ScIr3B4 [P63/m], r2SCAN structure
functional: HSE06 + Boltzmann transport with a constant mean free path
remark: the same calculation in r2SCAN missed its lab check
apparent carrier density from the size of the mean Hall coefficient at 295 K: 0.198 ×10²² cm⁻³
Hall mobility at 295 K per nm of mean free path: 5.18 cm²/(V s)

GaTa4Se8 [F-43m, cubic], r2SCAN-optimized geometry
functional: r2SCAN + spin-orbit coupling + Boltzmann transport with a constant mean free path
remark: the same calculation in r2SCAN missed its lab check
apparent carrier density from the size of the mean Hall coefficient at 295 K: 0.383 ×10²² cm⁻³
Hall mobility at 295 K per nm of mean free path: 2.71 cm²/(V s)

SrPtGe3 [I4mm, tetragonal], r2SCAN-optimized geometry
functional: HSE06 + Boltzmann transport with a constant mean free path
remark: the same calculation in r2SCAN missed its lab check
apparent carrier density from the size of the mean Hall coefficient at 295 K: 3.56 ×10²² cm⁻³
Hall mobility at 295 K per nm of mean free path: 1.00 cm²/(V s)

Pd5AgP [P4/mmm], r2SCAN structure
functional: PBEsol + Boltzmann transport with a constant mean free path
remark: the same calculation in r2SCAN missed its lab check
apparent carrier density from the size of the mean Hall coefficient at 295 K: 4.23 ×10²² cm⁻³
Hall mobility at 295 K per nm of mean free path: 1.19 cm²/(V s)

YNiGe [Pnma, orthorhombic], r2SCAN-relaxed structure, b < a < c
functional: PBEsol + Boltzmann transport with a constant mean free path
remark: the same calculation in r2SCAN missed its lab check
apparent carrier density from the size of the mean Hall coefficient at 295 K: 2.72 ×10²² cm⁻³
Hall mobility at 295 K per nm of mean free path: 1.44 cm²/(V s)

Ni3Ti-type HfPt3, r2SCAN-optimized geometry
functional: r2SCAN + Boltzmann transport with a constant mean free path
remark: this method missed its lab check; the bands' parts of the mean Hall coefficient nearly cancel, so unequal scattering could change even its sign
apparent carrier density from the size of the mean Hall coefficient at 295 K: 0.885 ×10²² cm⁻³
Hall mobility at 295 K per nm of mean free path: 0.992 cm²/(V s)

Sc5Pd4Si6 [Immm, orthorhombic], r2SCAN-relaxed structure, a < b < c
functional: r2SCAN + Boltzmann transport with a constant mean free path
remark: this method missed its lab check; the bands' parts of the mean Hall coefficient nearly cancel, so unequal scattering could change even its sign; so anisotropic that a polycrystal's value can lie far from the mean
apparent carrier density from the size of the mean Hall coefficient at 295 K: 2.02 ×10²² cm⁻³
Hall mobility at 295 K per nm of mean free path: 0.857 cm²/(V s)

CuAl2-type dimolybdenum boride, r2SCAN-optimized geometry
functional: PBEsol + Boltzmann transport with a constant mean free path
remark: the same calculation in r2SCAN missed its lab check; the lattice has imaginary phonons at 295 K in one or more functionals
apparent carrier density from the size of the mean Hall coefficient at 295 K: 6.94 ×10²² cm⁻³
Hall mobility at 295 K per nm of mean free path: 1.22 cm²/(V s)

CsCl-type LuPd [Pm-3m], r2SCAN structure
functional: r2SCAN + spin-orbit coupling + Boltzmann transport with a constant mean free path
remark: the same calculation in r2SCAN missed its lab check
apparent carrier density from the size of the mean Hall coefficient at 295 K: 9.55 ×10²² cm⁻³
Hall mobility at 295 K per nm of mean free path: 0.768 cm²/(V s)

ZrBeSi [P63/mmc, hexagonal], r2SCAN-optimized geometry
functional: r2SCAN + spin-orbit coupling + Boltzmann transport with a constant mean free path
remark: the same calculation in r2SCAN missed its lab check
apparent carrier density from the size of the mean Hall coefficient at 295 K: 0.659 ×10²² cm⁻³
Hall mobility at 295 K per nm of mean free path: 2.12 cm²/(V s)

Y2CuGe6 [Amm2, orthorhombic], r2SCAN-relaxed structure, b < a < c
functional: r2SCAN + spin-orbit coupling + Boltzmann transport with a constant mean free path
remark: the same calculation in r2SCAN missed its lab check
apparent carrier density from the size of the mean Hall coefficient at 295 K: 0.753 ×10²² cm⁻³
Hall mobility at 295 K per nm of mean free path: 3.35 cm²/(V s)

titanium silicon carbide MAX phase, r2SCAN-optimized geometry
functional: LAK + Boltzmann transport with a constant mean free path
remark: the same calculation in r2SCAN missed its lab check
apparent carrier density from the size of the mean Hall coefficient at 295 K: 4.21 ×10²² cm⁻³
Hall mobility at 295 K per nm of mean free path: 0.999 cm²/(V s)

SrCu2Sn2 [C2/m, monoclinic], crystal structure from r²SCAN, cell edges b, c, a in order of increasing length
functional: LAK + Boltzmann transport with a constant mean free path
remark: the same calculation in r2SCAN missed its lab check
apparent carrier density from the size of the mean Hall coefficient at 295 K: 2.76 ×10²² cm⁻³
Hall mobility at 295 K per nm of mean free path: 1.44 cm²/(V s)

WTe2 [Pmn21], r2SCAN structure, axes a < b < c
functional: LAK + Boltzmann transport with a constant mean free path
remark: the same calculation in r2SCAN missed its lab check; without dispersion, so weakly bound layers or chains may lie too far apart; its Fermi surface is small, so slight doping could change this greatly; so anisotropic that a polycrystal's value can lie far from the mean
apparent carrier density from the size of the mean Hall coefficient at 295 K: 0.131 ×10²² cm⁻³
Hall mobility at 295 K per nm of mean free path: 1.90 cm²/(V s)

1T-cobalt ditelluride, r2SCAN-optimized geometry
functional: PBEsol + Boltzmann transport with a constant mean free path
remark: the same calculation in r2SCAN missed its lab check; without dispersion, so weakly bound layers or chains may lie too far apart; so anisotropic that a polycrystal's value can lie far from the mean
apparent carrier density from the size of the mean Hall coefficient at 295 K: 2.15 ×10²² cm⁻³
Hall mobility at 295 K per nm of mean free path: 1.88 cm²/(V s)

Hf2CuGe4 [Cmcm, orthorhombic], relaxed using the r2SCAN functional, c the shortest axis and b the longest
functional: LAK + Boltzmann transport with a constant mean free path
remark: the same calculation in r2SCAN missed its lab check; so anisotropic that a polycrystal's value can lie far from the mean
apparent carrier density from the size of the mean Hall coefficient at 295 K: 0.694 ×10²² cm⁻³
Hall mobility at 295 K per nm of mean free path: 3.97 cm²/(V s)

Lu5Pb3 [P63/mcm, hexagonal], r2SCAN-optimized geometry
functional: r2SCAN + Boltzmann transport with a constant mean free path
remark: this method missed its lab check
apparent carrier density from the size of the mean Hall coefficient at 295 K: 1.09 ×10²² cm⁻³
Hall mobility at 295 K per nm of mean free path: 1.38 cm²/(V s)

Pd2As [Cmc21, orthorhombic], r2SCAN cell and atomic positions, with b > c > a
functional: HSE06 + Boltzmann transport with a constant mean free path
remark: the same calculation in r2SCAN missed its lab check
apparent carrier density from the size of the mean Hall coefficient at 295 K: 2.08 ×10²² cm⁻³
Hall mobility at 295 K per nm of mean free path: 1.09 cm²/(V s)

La3Ni3Zn [Cmcm, orthorhombic], r2SCAN-relaxed structure, a < b < c
functional: LAK + Boltzmann transport with a constant mean free path
remark: the same calculation in r2SCAN missed its lab check
apparent carrier density from the size of the mean Hall coefficient at 295 K: 1.85 ×10²² cm⁻³
Hall mobility at 295 K per nm of mean free path: 1.63 cm²/(V s)

Nb7P4 [C2/m, monoclinic], crystal structure from r²SCAN, cell edges b, c, a in order of increasing length
functional: PBEsol + Boltzmann transport with a constant mean free path
remark: the same calculation in r2SCAN missed its lab check
apparent carrier density from the size of the mean Hall coefficient at 295 K: 2.12 ×10²² cm⁻³
Hall mobility at 295 K per nm of mean free path: 1.37 cm²/(V s)

L12 VRh3, r2SCAN-optimized geometry
functional: HSE06 + Boltzmann transport with a constant mean free path
remark: the same calculation in r2SCAN missed its lab check
apparent carrier density from the size of the mean Hall coefficient at 295 K: 9.01 ×10²² cm⁻³
Hall mobility at 295 K per nm of mean free path: 0.682 cm²/(V s)

sodium thallide [Cmcm, orthorhombic], crystal structure from r²SCAN, lattice constants ordered c < b < a
functional: r2SCAN + Boltzmann transport with a constant mean free path
remark: this method missed its lab check; the bands' parts of the mean Hall coefficient nearly cancel, so unequal scattering could change even its sign; so anisotropic that a polycrystal's value can lie far from the mean
apparent carrier density from the size of the mean Hall coefficient at 295 K: 8.08 ×10²² cm⁻³
Hall mobility at 295 K per nm of mean free path: 0.469 cm²/(V s)

Rh2Sb [Pnma], r2SCAN structure, axes b < a < c
functional: r2SCAN + Boltzmann transport with a constant mean free path
remark: this method missed its lab check
apparent carrier density from the size of the mean Hall coefficient at 295 K: 1.46 ×10²² cm⁻³
Hall mobility at 295 K per nm of mean free path: 1.98 cm²/(V s)

LaAg3Al2 [P6/mmm, hexagonal], r2SCAN-optimized geometry
functional: r2SCAN + spin-orbit coupling + Boltzmann transport with a constant mean free path
remark: the same calculation in r2SCAN missed its lab check
apparent carrier density from the size of the mean Hall coefficient at 295 K: 3.04 ×10²² cm⁻³
Hall mobility at 295 K per nm of mean free path: 1.41 cm²/(V s)